Simulation summary

formula & space group & system & method & result \\
\hline
Si(SO$_{4}$)$_{2}$ & P$\bar{3}$ & - & HSE06 & computed minimum direct energy gap 7.76 eV \\
Zr$_{5}$C$_{3}$N$_{2}$ & I4/mmm & spin-orbit: if heavy & r²SCAN & ρ$_{ph}$(300 K) along the best-conducting direction (r2SCAN, SOC-corrected where applicable) 16.08 μΩ·cm; resistivity anisotropy ρ$_{max}$/ρ$_{min}$ (r2SCAN, with any spin-orbit correction) 1.21; phonon-limited electrical resistivity at 77 K from the Ziman formula 1.15 μΩ·cm; (1/ρ)(dρ/dT) of the phonon-limited resistivity at 300 K in r2SCAN with any SOC correction 0.475 % per K; Drude relaxation time at 300 K (r2SCAN, with any spin-orbit correction) 10.1 fs; ħω_p (r2SCAN, incl. any SOC correction) 5.33 eV \\
Cu$_{5}$Zn$_{4}$Al & R$\bar{3}$m & - & r²SCAN & degree of current spin polarization (negative when minority-spin dominated) 0.00 %; smallest principal plasma frequency 8.29 eV; largest plasma energy ħω_p along any direction 9.03 eV; ρλ product 8.6 10⁻¹⁶ Ω m²; ρλ along the best axis 8.1 10⁻¹⁶ Ω m²; worst-axis ρλ product 10.0 10⁻¹⁶ Ω m² \\
ScSiTe$_{3}$ & R$\bar{3}$ & - & HSE06+D3 & mean atomic volume 28 Å^3/atom \\
Sr$_{2}$LaO$_{3}$ & I4/mmm & - & r2SCAN+rVV10 & ΔE$_{f}$ -3.0 eV/atom \\
La$_{2}$BiO$_{2}$(312) slab & Cmce & - & r2SCAN+rVV10 & γ$_{surf}$ 0.9 J/m^2 \\
Zn2InAsSe2 & Imm2 & - & r2SCAN+rVV10 & computed minimum direct energy gap 1.06 eV \\
MgNiO$_{2}$ & P4/mmm & - & r2SCANh & total magnetic moment per atom 0.0 μB per atom \\